Calculations on ScNi₃As₂ in C2/m with DFT-LDA yield a compression modulus of 173 GPa.
Calculations on Tc₂FeCo in F-43m (ISPIN = 1) with r²SCAN yield an E_form of 0.52 eV per atom.
With r2SCAN+rVV10, we obtain for Ac₂OsO₆ in P2₁/c a shear elastic modulus of 35 GPa and a modulus of elasticity in tension of 92 GPa.
Calculations on Ge₂As₂Se₅ in P-3m1 with DD-RSH-CAM with spin-orbit coupling yield a theoretical energy gap of 0.58 eV.
With r²SCAN, we obtain for CeNiAl in P-62m a magnetization M of 0.00 μB/atom.
Calculations on Ta2NiP in P21/m with r²SCAN yield a theoretical energy gap of 0.00 eV.
With r²SCAN, we obtain for Ta2Tc in I4/mmm an atomic volume of 16.6 A^3/atom.
Calculations on BeZnGe2As4 in I-42m with r2SCAN+rVV10 yield a shear elastic modulus of 51 GPa and a modulus of elasticity in tension of 125 GPa.
With r²SCAN, we obtain for Ga2Al2TiO8 in C2/m an atomic volume of 10.6 A^3/atom.
Calculations on MoAl₂ in Cmcm with r²SCAN yield a volumetric mass density of 5.53 g/cm3, an energy above the convex hull of competing phases of 33 meV/atom, an E_coh of 4.60 eV per atom and an electronic density of states at the Fermi level N(E_F) of 0.28 per eV per atom.
With G₀W₀@r2SCAN (with r2SCAN's spin-orbit coupling added), we obtain for CaPbAl₄O₈ in P2₁ a theoretical direct bandgap E_g,dir (G0W0 with SOC) of 5.94 eV and a theoretical direct QP gap minus fundamental QP gap (G_0W_0, SOC included) of 0.06 eV.
With r²SCAN, we obtain for LaGaTe2 in Pmc21 a magnetization M of 0.00 μB/atom.
Calculations on GdPt₄In in F-43m with r²SCAN yield a volumetric mass density of 15.89 g/cm3, an energy above the convex hull of competing phases of 10 meV/atom, an E_coh of 5.72 eV per atom and an electronic density of states at the Fermi level N(E_F) of 0.55 per eV per atom.
With r2SCAN, against HSE06's band edges, we obtain for the point defect Mo_Sn in Ca₇SnN₆ in Ibam a depth of the defect's deepest level from the nearer band edge of 0.40 eV.
Calculations on Ti₃Sn₂O₁₀ in P4₂/mnm with r2SCAN+rVV10 yield a compression modulus of 227 GPa.
Calculations on a (121) slab of FeNi₄ in I4/m with RPBE yield an O adsorption energy (RPBE) of 0.047 eV.
With r²SCAN, we obtain for a (001) slab of Sc₆GeS₃ in P2₁/m a work function φ of 3.32 eV.
Calculations on Bi₃OSe₃ in P6₃/m with r2SCAN+rVV10 yield an E_form of -0.54 eV per atom.
Calculations on tetragonal CsAuI₃ perovskite with r2SCAN+rVV10 yield a magnetization M of 0.00 μB/atom.
With r²SCAN, we obtain for the neutral point defect V_In in AuInSe₂ in I-42m (In-rich regime) a formation energy of 4.00 eV.
Calculations on Sr₂PbTeO₆ in C2/m with HSE yield a theoretical smallest direct gap of 4.08 eV, a theoretical band gap including spin-orbit coupling of 3.15 eV and a volumetric mass density of 6.60 g/cm3.
With r2SCAN, of the electrons alone, at long wavelengths, we obtain for cesium tetratellurite (Cs₂Te₄O₉) in I-42d an index of refraction (n) of 1.969 and a birefringence Δn of 0.003.
Calculations on the (011) surface of YNiCu in Cmcm (no spin) with r²SCAN yield a work function φ of 3.21 eV.
With r2SCAN+rVV10, we obtain for hexaindium heptasulfide (In₆S₇) in P2₁/m an E_form of -0.72 eV per atom.